Q: What does r²SCAN give for CsFO3S in P21/c?
A: The volume per atom is 18.7 Å³ per atom.

Task: estimate the r2SCAN+rVV10 result for Cl4CuKPb in P21/m.
Answer: volume per atom 25.1 Å³ per atom

Q: What does r2SCAN+rVV10 give for C13H9IN2O2 in P-1?
A: The volume per atom is 11.0 Å³ per atom.

Q: What does r²SCAN give for Au2Ba6P in Pnnm?
A: The volume per atom is 49.0 Å³ per atom.

Q: What does r2SCAN+rVV10 give for Bi3LaTe6 in P21/m?
A: The volume per atom is 35.6 Å³ per atom.

Task: estimate the r²SCAN result for GaMg4Sn5 in P4/mmm.
Answer: volume per atom 23.4 Å³ per atom

Task: estimate the r²SCAN result for La3Si4Zn2 in C2/m.
Answer: volume per atom 22.0 Å³ per atom

Q: What does r²SCAN give for ordered Mg0.75Zn0.25 in Cmcm?
A: The volume per atom is 20.0 Å³ per atom.

Task: estimate the r2SCAN+rVV10 result for LiIn5Cl6 in C2/m.
Answer: volume per atom 26.6 Å³ per atom

Q: What does r²SCAN give for Ce6Ni6P17 in I-43m?
A: The volume per atom is 17.8 Å³ per atom.

Task: estimate the r2SCAN+U result for PbUF6 in Fm-3m.
Answer: volume per atom 25.0 Å³ per atom

Task: estimate the r²SCAN result for La2AuIn in Fm-3m.
Answer: volume per atom 29.3 Å³ per atom

Q: What does r²SCAN give for HfNb3Ta4 in P4/mmm?
A: The volume per atom is 18.5 Å³ per atom.

Q: What does r2SCAN+rVV10 give for ordered Rb0.5K0.5HgAs in P-3m1?
A: The volume per atom is 30.1 Å³ per atom.

Task: estimate the r²SCAN result for ZnGaSn in I4mm.
Answer: volume per atom 20.2 Å³ per atom

Q: What does r2SCAN+rVV10 give for Br7SY3 in P3m1?
A: The volume per atom is 32.4 Å³ per atom.